Calculated properties

rock-salt AlP [Fm-3m, cubic] by r2SCAN => bulk modulus 111 GPa [experimental value: AlP (F-43m): bulk modulus = 95 GPa]
Fe-Co-Pt-Ni compound Fe2Co3PtNi2 [Pmm2, orthorhombic] by MACE-MPA-0 (machine-learned potential) => bulk modulus 198 GPa
Nd-Au-Al compound NdAuAl [P-62m, hexagonal] by PET-OMat-S (machine-learned potential) => bulk modulus 81 GPa
Yb-Pt compound YbPt5 [P6/mmm, hexagonal] by PET-OMat-S (machine-learned potential) => bulk modulus 188 GPa
TaPt3 [I4/mmm] by MACE-MPA-0 (machine-learned potential) => bulk modulus 286 GPa
Sr4Sb2S [I4/mmm, tetragonal] by r2SCAN => bulk modulus 36 GPa
Sn3SeTe2 [P-3m1] by PET-OMAD-S (machine-learned potential) => bulk modulus 46 GPa
Sc3Au2Ag [P4/mmm] by PBEsol => bulk modulus 108 GPa